We ran DFT-r2SCAN on ScHfIrGa [P4mm] and found that its interband imaginary permittivity ε″ at 0.5 eV is 36, its interband imaginary permittivity ε″ at 0.75 eV is 33, its interband imaginary permittivity ε″ at 1 eV is 30, its interband imaginary permittivity ε″ at 1.25 eV is 24, its interband imaginary permittivity ε″ at 1.5 eV is 29 and its interband imaginary permittivity ε″ at 2 eV is 19. We ran DFT-r2SCAN on tetragonal Pd₂Ag [#139] and found that its interband imaginary permittivity ε″ at 0.5 eV is 53, its interband imaginary permittivity ε″ at 0.75 eV is 48, its interband imaginary permittivity ε″ at 1 eV is 37, its interband imaginary permittivity ε″ at 1.25 eV is 26, its interband imaginary permittivity ε″ at 1.5 eV is 24 and its interband imaginary permittivity ε″ at 2 eV is 16. When tetragonal Sc₅Ir₄Pd [#123] is calculated with DFT-r2SCAN, the interband imaginary permittivity ε″ at 3 eV is 7.2 and the interband imaginary permittivity ε″ at 5 eV is 18. When tetragonal SrPtAl [#129] is calculated with DFT-r2SCAN, the interband imaginary permittivity ε″ at 0.5 eV is 42, the interband imaginary permittivity ε″ at 0.75 eV is 20, the interband imaginary permittivity ε″ at 1 eV is 17, the interband imaginary permittivity ε″ at 1.25 eV is 20, the interband imaginary permittivity ε″ at 1.5 eV is 14 and the interband imaginary permittivity ε″ at 2 eV is 15. When monoclinic SbP₅ [#11] is calculated with DFT-r2SCAN, the interband imaginary permittivity ε″ at 0.5 eV is 1.9, the interband imaginary permittivity ε″ at 0.75 eV is 3.4, the interband imaginary permittivity ε″ at 1 eV is 4.4, the interband imaginary permittivity ε″ at 1.25 eV is 8.1, the interband imaginary permittivity ε″ at 1.5 eV is 14 and the interband imaginary permittivity ε″ at 2 eV is 21. We ran DFT-r2SCAN on monoclinic MgZn₂Ga₈ [#12] and found that its interband imaginary permittivity ε″ at 3 eV is 7.2 and its interband imaginary permittivity ε″ at 5 eV is 1.5. We ran DFT-r2SCAN on orthorhombic Y₃Pd₂Sn₃ [#63] and found that its interband imaginary permittivity ε″ at 0.5 eV is 39, its interband imaginary permittivity ε″ at 0.75 eV is 40, its interband imaginary permittivity ε″ at 1 eV is 29, its interband imaginary permittivity ε″ at 1.25 eV is 24, its interband imaginary permittivity ε″ at 1.5 eV is 20 and its interband imaginary permittivity ε″ at 2 eV is 15. When tetragonal NbPd₉Sn₂ [#123] is calculated with DFT-r2SCAN, the interband imaginary permittivity ε″ at 3 eV is 17 and the interband imaginary permittivity ε″ at 5 eV is 6.4. We ran DFT-r2SCAN on tetragonal Sr₂Pd₅Sb₂ [#123] and found that its interband imaginary permittivity ε″ at 3 eV is 8.4 and its interband imaginary permittivity ε″ at 5 eV is 5.0. We ran DFT-r2SCAN on triclinic TiPd₄Cu₅ [#2] and found that its interband imaginary permittivity ε″ at 0.5 eV is 71, its interband imaginary permittivity ε″ at 0.75 eV is 43, its interband imaginary permittivity ε″ at 1 eV is 39, its interband imaginary permittivity ε″ at 1.25 eV is 37, its interband imaginary permittivity ε″ at 1.5 eV is 35 and its interband imaginary permittivity ε″ at 2 eV is 36. When tetragonal Ta₂NbFe₃ [#123] is calculated with DFT-r2SCAN, the interband imaginary permittivity ε″ at 0.5 eV is 31, the interband imaginary permittivity ε″ at 0.75 eV is 26, the interband imaginary permittivity ε″ at 1 eV is 29, the interband imaginary permittivity ε″ at 1.25 eV is 35, the interband imaginary permittivity ε″ at 1.5 eV is 27 and the interband imaginary permittivity ε″ at 2 eV is 22. We ran DFT-r2SCAN on Y3Mg3CuAuGa [P-6] and found that its interband imaginary permittivity ε″ at 3 eV is 8.1 and its interband imaginary permittivity ε″ at 5 eV is 6.3.